Pt5ZnAs (#123); rMS-RPBEl; density of states N(E) averaged over approximately EF ± 0.4 eV 0.456 states/eV per atom
FrTl2F7 (Cmmm), neutral Tl vacancy, 30-atom cell; r2SCAN; average outward movement of the atoms coordinating the defect site 0.021 Å; maximum displacement of a host atom from its unrelaxed position 0.659 Å
FeCo2Pt(110) (#99), 3.7 Å thick film; PBEsol+SOC; work function 4.99 eV
Ti8CN3 (#115), B(N) center (site 1 of 2), 1 out of 6; optPBE-vdW (remark: doubtful: it includes the strain energy of another functional's geometry); substitution energy 3.62 eV
SrFeRuO6 (P312); r2SCAN+rVV10; net magnetic moment μ 0.67 Bohr magnetons per atom
HfPo (Fm-3m), (001) surface, 8.9 Å film; r2SCAN (remark: doubtful); density of states N(E) averaged over approximately EF ± 0.2 eV 1.411 states/eV per atom
LiYI4 (#10); r2SCAN+D3(BJ) (remark: doubtful); electron effective mass 0.77 m_0
NbRu2RhAl2 (#99), Co(Ru) center (14-fold site), 1 out of 8; HSE06; substitution energy 1.70 eV
MgAu2Ga (P63/mmc), (10-10) surface, 7.6 Å film; r2SCAN; surface energy 1.21 J/m^2
Sn3O4 (P21/c); BEEF-vdW; electron effective mass 0.57 m_0
InNbO4 (#13), Si(In) center, 1 out of 4; HSE12; calculated largest spacing between adjacent energy levels near the Fermi level 3.471 eV; calculated energy gap between occupied and unoccupied states 1.430 eV; net magnetic moment of the simulation cell (spin only) 1 μB; largest local spin magnetic moment μ_spin 0.498 μB
Ag8Ga (#139), Ga(Ag) (q = 0) center (next to 10 Ag and 2 Ga), 27-atom simulation cell; PBEsol; density of states N(E) averaged over approximately EF ± 0.4 eV 0.277 states/eV per atom